Task: estimate the ωB97M-V/SMD//B3LYP-D4 result for Int2 of Hf-O bond breaking in Hf(OH)F₂-OHf(OH)₃ by H₂O₂ in aqueous solution (cluster model of HfO₂, O-O bond of the reagent kept) (3 further explicit waters, etchant at 1 mol/L, a path on which the metal first binds the new group; at this point: with the bond whole and a new group other than water on the metal).
Answer: Hf-O Wiberg bond order (bond to the leaving group) 0.46, IAO charge on the central Hf atom 1.77 e and intrinsic atomic orbital (IAO) charge of the departing oxygen -0.82 e

Task: estimate the ωB97M-V/SMD//B3LYP-D4 result for the first transition state for Hf-O bond cleavage by F⁻ in the HfO₂ cluster model Hf(OH)F₂-OHf(OH)₃ in water (3 further explicit waters, etchant at 1 mol/L, a path on which the metal first binds the new group; at this point: Hf-F forms).
Answer: Hf-O Wiberg bond order (bond to the leaving group) 0.51, IAO charge on the central Hf atom 1.87 e, intrinsic atomic orbital (IAO) charge of the departing oxygen -0.82 e and Hf-F Wiberg bond order (forming bond) 0.04

Task: estimate the ωB97M-V/SMD//B3LYP-D4 result for the first transition state in the aqueous cleavage of the Hf-O bond of Hf(OSiH3)2(OH)-OSiH3 (a cluster model of a silicate of Hf) by HF with H3O⁺ (3 further explicit waters, etchant at 1 mol/L, its parts already together, a path on which the metal first binds the new group; at this point: Hf-F forms and H transfer).
Answer: Hf-O Wiberg bond order (bond to the leaving group) 0.83, IAO charge on the central Hf atom 1.73 e, intrinsic atomic orbital (IAO) charge of the departing oxygen -0.92 e and Hf-F Wiberg bond order (forming bond) 0.10